orthorhombic ordered AlSb0.25As0.75 [Pmn21] by r2SCAN+rVV10 → net moment 0.00 μB/atom
orthorhombic Bi2Sb [Pmma] by r2SCAN+rVV10 → energy of formation 0.05 eV/atom
monoclinic Se2S [P2/c] by r2SCAN meta-GGA → bulk modulus 11 GPa
cubic Ca2FePdH6 [Fm-3m] by HSE06 hybrid DFT → calculated least direct gap 2.22 eV
monoclinic ordered SiTe0.5S1.5 [P21] by r2SCAN+rVV10 → shear modulus 8 GPa, Young's modulus 20 GPa
tetragonal Ti6Os5Hg [P4/mmm] by r2SCAN meta-GGA → calculated band gap 0.00 eV
TlCu2SbS4 [Ama2] by HSE06 hybrid DFT → volume 24.2 Å³/atom
tetragonal RbTlIn2Se4 [P4/nbm], temperature: 600, bands: hse06, carriers: electrons, doping: 19 by phonons at Γ and the response to a field (r2SCAN+rVV10) → static permittivity, as AMSET was given it 19.0, polar phonon's effective energy 10 meV